DFT results

hybrid DFT (HSE06) gives WBSe3 [P-3m1] a theoretical minimum vertical gap between the valence and conduction bands of 2.11 eV and a theoretical band gap in the presence of spin-orbit coupling of 1.63 eV.
DFT (r2SCAN) gives YWB4 [Pbam] a theoretical minimum vertical gap between the valence and conduction bands of 0.44 eV.
hybrid DFT (HSE06) predicts that Cd2Ge2AsP3 [C2] has a theoretical minimum vertical gap between the valence and conduction bands of 1.35 eV and a theoretical band gap in the presence of spin-orbit coupling of 1.33 eV.
r2SCANh gives Cs2Cd2O3 [P21/c] a theoretical minimum vertical gap between the valence and conduction bands of 2.02 eV, a D_calc of 6.22 g/cm3 and a decomposition energy (negative if stable) of 14 meV per atom.
Experimentally, AlAs (F-43m) has a smallest direct gap of 3.02 eV. hybrid DFT (HSE06) gives WZ AlAs a theoretical minimum vertical gap between the valence and conduction bands of 2.57 eV.
hybrid DFT (HSE06) predicts that Tl4TiO4 [I-4] has a theoretical minimum vertical gap between the valence and conduction bands of 3.05 eV.
hybrid DFT (HSE06) gives BePdSe2 [P4_2/mmc] a theoretical minimum vertical gap between the valence and conduction bands of 1.80 eV and a theoretical band gap in the presence of spin-orbit coupling of 1.12 eV.
hybrid DFT (HSE06) gives BaSrAl2Si2N6 [Pmc2_1] a theoretical minimum vertical gap between the valence and conduction bands of 3.82 eV, a theoretical band gap in the presence of spin-orbit coupling of 3.78 eV, a D_calc of 4.67 g/cm3 and a decomposition energy (negative if stable) of 55 meV per atom.
hybrid DFT (HSE06) gives Ca2Mg7As3P3 [P31m] a theoretical minimum vertical gap between the valence and conduction bands of 1.79 eV.
hybrid DFT (HSE06) gives Yb2TaN3 [C2/c] a theoretical minimum vertical gap between the valence and conduction bands of 1.25 eV.
r2SCAN+rVV10 gives Si2B7C2P7 [P3m1] a theoretical minimum vertical gap between the valence and conduction bands of 1.97 eV.
hybrid DFT (HSE06) predicts that Cs2TlUCl6 [P2_1/c] has a theoretical minimum vertical gap between the valence and conduction bands of 2.78 eV and a theoretical band gap in the presence of spin-orbit coupling of 2.20 eV.